When a-Si0.59Ba0.18P0.16Ge0.07O1.9 is calculated with DFT (r2SCAN) (remark: a learned potential made the glass), the static relative permittivity ε_r is 6.542. When a-Si0.66Zr0.25Al0.09O1.96 is calculated with DFT (r2SCAN) (remark: a learned potential made the glass), the static relative permittivity ε_r is 6.868. We ran DFT (r2SCAN) on a-Se0.61As0.21Ge0.18 (remark: a learned potential made the glass) and found that its static relative permittivity ε_r is 9.368. When amorphous In55Hf29Sn16 oxide is calculated with DFT (r2SCAN) (remark: a learned potential made the glass), the static relative permittivity ε_r is 16.138. When amorphous La47Hf30Al23 oxide is calculated with DFT (r2SCAN) (remark: a learned potential made the glass), the static relative permittivity ε_r is 20.114. We ran DFT (r2SCAN) on a-Zn0.79Al0.21Ox (remark: a learned potential made the glass) and found that its static relative permittivity ε_r is 10.937. We ran DFT (r2SCAN) on amorphous Ge40Te45Se15 (remark: a learned potential made the glass) and found that its static relative permittivity ε_r is 21.611. When a-Si0.75P0.14Al0.11O2.02 is calculated with DFT (r2SCAN) (remark: a learned potential made the glass), the static relative permittivity ε_r is 4.045. We ran DFT (r2SCAN) on amorphous Ge27As12Se61 (remark: a learned potential made the glass) and found that its static relative permittivity ε_r is 10.468. When a-Se0.65Ge0.18Sb0.17 is calculated with DFT (r2SCAN) (remark: a learned potential made the glass), the static relative permittivity ε_r is 13.099. When a-Zn0.45In0.39W0.16O1.51 is calculated with DFT (r2SCAN) (remark: a learned potential made the glass), the static relative permittivity ε_r is 15.305. We ran DFT (r2SCAN) on a-Al0.74La0.19Si0.07O1.53 (remark: a learned potential made the glass) and found that its static relative permittivity ε_r is 12.090. We ran DFT (r2SCAN) on a-Ti0.67Hf0.23Si0.1Ox (remark: a learned potential made the glass) and found that its static relative permittivity ε_r is 24.741. We ran DFT (r2SCAN) on a-In0.5Ga0.28Zr0.22O1.61 (remark: a learned potential made the glass) and found that its static relative permittivity ε_r is 17.380. We ran DFT (r2SCAN) on amorphous Hf73Sr18La9 oxide (remark: a learned potential made the glass) and found that its static relative permittivity ε_r is 17.445. We ran DFT (r2SCAN) on amorphous Si72Ge20Ti8 oxide (remark: a learned potential made the glass) and found that its static relative permittivity ε_r is 4.327. We ran DFT (r2SCAN) on amorphous Al77B15Na8 oxide (remark: a learned potential made the glass) and found that its static relative permittivity ε_r is 7.181. When a-Se0.61Ge0.17Sb0.13As0.09 is calculated with DFT (r2SCAN) (remark: a learned potential made the glass), the static relative permittivity ε_r is 11.477. When a-Al0.76Si0.16Y0.08Ox is calculated with DFT (r2SCAN) (remark: a learned potential made the glass), the static relative permittivity ε_r is 8.644. When a-In0.27Zn0.27Al0.25Sn0.21O1.47 is calculated with DFT (r2SCAN) (remark: a learned potential made the glass), the static relative permittivity ε_r is 12.701. We ran DFT (r2SCAN) on a-Hf0.54Ti0.46Ox (remark: a learned potential made the glass) and found that its static relative permittivity ε_r is 22.467. When a-Se0.72As0.15Ge0.13 is calculated with DFT (r2SCAN) (remark: a learned potential made the glass), the static relative permittivity ε_r is 8.384. We ran DFT (r2SCAN) on amorphous Al70Mg30 oxide (remark: a learned potential made the glass) and found that its static relative permittivity ε_r is 8.506. When a-Al0.74Hf0.26O1.63 is calculated with DFT (r2SCAN) (remark: a learned potential made the glass), the static relative permittivity ε_r is 10.788. We ran DFT (r2SCAN) on a-Y0.48Zr0.3Al0.22O1.65 (remark: a learned potential made the glass) and found that its static relative permittivity ε_r is 17.921. When a-Ga0.37Mg0.29In0.28Sn0.06O1.39 is calculated with DFT (r2SCAN) (remark: a learned potential made the glass), the static relative permittivity ε_r is 12.884. We ran DFT (r2SCAN) on a-Se0.44Sb0.34As0.22 (remark: a learned potential made the glass) and found that its static relative permittivity ε_r is 20.931. When a-Si0.61Ca0.39O1.61 is calculated with DFT (r2SCAN) (remark: a learned potential made the glass), the static relative permittivity ε_r is 8.157. When a-Si0.67Ge0.26Al0.07O1.96 is calculated with DFT (r2SCAN) (remark: a learned potential made the glass), the static relative permittivity ε_r is 4.348. We ran DFT (r2SCAN) on amorphous Sb43Ge14Se26Te17 (remark: a learned potential made the glass) and found that its static relative permittivity ε_r is 30.231. We ran DFT (r2SCAN) on a-Si0.85Ca0.15Ox (remark: a learned potential made the glass) and found that its static relative permittivity ε_r is 5.205. We ran DFT (r2SCAN) on a-Zn0.53Sn0.3Si0.17O1.47 (remark: a learned potential made the glass) and found that its static relative permittivity ε_r is 12.481.